r2SCAN+rVV10 predicts that Cs$_{2}$BeSe$_{2}$ in #65 (remark: without LO-TO splitting) has a highest zone-center phonon frequency of 937 cm-1.
r2SCAN predicts that D011 nickel trialuminide has an electron phonon coupling lambda of 0.32, a three lowest branches share of lambda of 14 %, a superconducting temperature of 0.00 K, a superconducting temperature anisotropic of 0.00 K, a Sommerfeld coefficient with phonon enhancement of 3.4 mJ/(K² mol of formula units) and a states of both spins at Fermi level of 0.27 per eV per atom.
r2SCAN+rVV10 predicts that Ba4GeP4 in P-43n (at 300 K) has a cubic forces at classical thermal displacements percent of harmonic of 20, a four phonon percent of heat carrying phonons scattering of 4 and a tunnelling percent of conductivity of 13.
r2SCAN and r2SCAN+rVV10 gives SnSb$_{2}$Te$_{4}$ in #166 a highest polar longitudinal frequency of 162 cm-1.